First-principles data

Crystal, Case, Method, Remark, Result
reaction Ni(CO)4* → Ni(CO)3* + CO* on Ni/Si-terminated NiSi(111) precovered with 2.6 H per nm², 1.16 nm² cell, optB88-vdW//rev-vdW-DF2, "the same calculation in rev-vdW-DF2 missed its lab check on clean surfaces' barriers; an adsorbed state may be short-lived; only an estimate, as no saddle converged", energy barrier for the surface reaction from the adsorbed initial state 0.03 eV
elementary step star-C4(ads) → CCC(ads) + C(ads) on the Si termination of CoSi2(111), star-C4: three bare carbon atoms around a fourth, r2SCAN+rVV10//rev-vdW-DF2, the same calculation in rev-vdW-DF2 missed its lab check; the surface itself rearranges, energy barrier for the surface reaction from the adsorbed initial state 1.40 eV
elementary step CH2CHNCH2* + * → CH2CNCH2* + H* on NiSi2(111) with Si termination, -, r2SCAN+rVV10//rev-vdW-DF2, the same calculation in rev-vdW-DF2 missed its lab check, energy barrier for the surface reaction from the adsorbed initial state 1.43 eV; transition-state energy referenced to the vapor-phase reactant -0.83 eV
"CCCC(a) → CCC(a) + C(a) on PtSi(011) (Si termination, b < a < c)", -, r2SCAN+rVV10//rev-vdW-DF2, the same calculation in rev-vdW-DF2 missed its lab check; the surface itself rearranges, energy barrier for the surface reaction from the adsorbed initial state 3.15 eV
CH2CCHCC* → CHCCHCC* + H* on Al/Ni-terminated NiAl(110), -, r2SCAN+rVV10//rev-vdW-DF2, the same calculation in rev-vdW-DF2 missed its lab check, energy barrier for the surface reaction from the adsorbed initial state 1.09 eV
elementary step SiClI2* + * → SiI2* + Cl* on NbSi2(10-12) with Si termination, -, rev-vdW-DF2, this method missed its lab check, energy barrier for the surface reaction from the adsorbed initial state 0.34 eV
CH3CH(CH2)OH* → CH3C(CH2)OH* + H* on Ru(0001), -, optB88-vdW//rev-vdW-DF2, the same calculation in rev-vdW-DF2 missed its lab check, energy barrier for the surface reaction from the adsorbed initial state 0.53 eV
elementary step SiClF* + * → SiCl* + F* on Mo3Si(110) with Si termination, -, optB88-vdW//rev-vdW-DF2, the same calculation in rev-vdW-DF2 missed its lab check, energy barrier for the surface reaction from the adsorbed initial state 0.71 eV
the reaction CH2CH* → CH2* + CH* on Si-terminated TaSi2(10-12), -, RPBE//rev-vdW-DF2, -, energy barrier for the surface reaction from the adsorbed initial state 0.83 eV
SiClOC(CH3)(CHC(CH3)(O))* → SiOC(CH3)(CHC(CH3)(O))* + Cl* on the Si-terminated IrSi(011) surface (b < a < c), -, RPBE//rev-vdW-DF2, -, energy barrier for the surface reaction from the adsorbed initial state 0.34 eV
reaction AlH(hfac)* → Al(hfac)* + H* on Rh(111), hfac: hexafluoroacetylacetonate, r2SCAN+rVV10//rev-vdW-DF2, the same calculation in rev-vdW-DF2 missed its lab check; the slab's lower magnetic state isn't used, energy barrier for the surface reaction from the adsorbed initial state 0.12 eV
reaction Ti(CH3)(Cp)* → Ti(Cp)* + CH3* on Si-terminated C49-TiSi2(021) (axes a < c < b), -, rev-vdW-DF2, this method missed its lab check, energy barrier for the surface reaction from the adsorbed initial state 0.31 eV